Compound	Space group	System	Functional	net magnetic moment μ [μ_B/atom]	lab value
VCl$_{2}$ (vanadium(II) chloride)	No. 12	[010], [001] shear strain component = +4.5%	r2SCAN+D3(BJ)-ATM	0.0	-
NiSnF$_{6}$	No. 148	at a pressure of 5 GPa	LDA+U	0.2	-
Ta$_{3}$OsRu$_{2}$Fe$_{3}$Zn$_{3}$	No. 44	-	BLYP	0.2	-
HfMoSe4	C2/m	-	r²SCAN	0.3	-
VAu	No. 129	-	rSCAN	0.5	-
full-Heusler HfCo$_{2}$Ga	-	uniaxial ε_[111] = -3%, ε$_{⊥}$ = 0	GGA-PBEsol	0.2	unstrained HfCo2Ga (L2_1, Fm-3m): saturation moment per atom 0.135 μB
RuPt$_{3}$Ni$_{2}$	No. 156	-	vdW-DF-cx	0.3	-
Na3MnH6	R-3, rhombohedral	(11-20) in-plane biaxial strain of -3.6%, no out-of-plane cell relaxation	LDA	0.2	-
L10 IrMn	P4/mmm	-	HSE	0.0	-
TiAu2	I4/mmm	-	r2SCAN+D3(BJ)	0.2	-
CrW$_{2}$Ni$_{9}$	No. 164	-	OFR2	0.5	-
Mn$_{2}$Fe$_{4}$Al$_{3}$In$_{3}$	No. 139	-	r2SCAN+rVV10	1.4	-